Computed values

three-coordinated fluorine in 2.1-nm-thick HfO2 on top of 1.6-nm-thick SiO2 with a dipole potential step of +0.25 V by HSE06 trap levels in a Markov noise model with charge-sheet steps → log10 of the random telegraph noise in µV 1.95